* CdPbOCl2 (P21/c, No. 14), neutral Cd(Pb) center, 40-atom cell, from the pure elements: r2SCAN formation energy E_f 1.17 eV
* MgSnO2 (Aem2), neutral O vacancy (5-fold site), 32-atom cell, from the pure elements: HSE06+D3(BJ) (remark: doubtful: it includes the strain energy of another functional's geometry) formation energy E_f 5.66 eV
* Ti6Al2N (P-3m1), neutral Ti-on-Al antisite, 27-atom cell, from the pure elements: PBEsol formation energy E_f 1.37 eV
* CoLa2MgC (P4/mmm, No. 123), neutral v(Co) center, 30-atom cell, from the pure elements: HSE06 (remark: doubtful: it includes the strain energy of another functional's geometry) formation energy E_f 2.60 eV
* CuCo3N (Pm-3m, No. 221), neutral v(N) center, 35-atom cell, from the pure elements: MACE-MPA-0 (machine-learned potential) formation energy E_f 0.68 eV
* In2GaAlTe4 (I-42m), neutral Ga interstitial, 32-atom cell, from the pure elements: PBEsol formation energy E_f 0.62 eV
* Ga3Y10As3 (P-62m, No. 189), neutral Ga(Y) center (8-fold site), 32-atom cell, from the pure elements: r2SCAN formation energy E_f 0.88 eV
* AlInScN3 (C2/c, No. 15), neutral v(N) center (site 1 of 2), 36-atom cell, from the pure elements: PBEsol formation energy E_f 3.02 eV
* Pt7Rh2La3 (C2/m, No. 12), neutral Xe(i) center, 36-atom cell, from the pure elements: PET-OMat-S (machine-learned potential) formation energy E_f 6.72 eV
* BaP2O4H4 (P2/c, No. 13), neutral v(O) center, 44-atom cell, from the pure elements: r²SCAN+D3(BJ) formation energy E_f 4.57 eV
* FeNaFr2Cl6 (Fm-3m, No. 225), neutral Fe(i) center, 30-atom cell, from the pure elements: PBEsol (remark: doubtful: the cell isn't fully relaxed) formation energy E_f 1.45 eV
* Zn2Sn3MgO6 (Pmm2, No. 25), neutral v(Sn) center (site 1 of 2), 24-atom cell, from the pure elements: vdW-DF-cx (remark: doubtful: it includes the strain energy of another functional's geometry) formation energy E_f 3.01 eV
* KMg2Cd2As3 (R-3m), neutral K vacancy, 32-atom cell, from the pure elements: r2SCAN formation energy E_f 2.50 eV
* GdPdIn (P31m), neutral Pd vacancy (9-fold site), 27-atom cell, from the pure elements: PBEsol formation energy E_f 2.15 eV
* FeLaCa2O6 (R-3, No. 148), neutral Ca(La) center, 40-atom cell, from the pure elements: r²SCAN+rVV10 (remark: not the ground state) formation energy E_f 2.95 eV
* CrMoSc2 (P4mm, No. 99), neutral v(Mo) center, 32-atom cell, from the pure elements: r²SCAN+rVV10 formation energy E_f 2.85 eV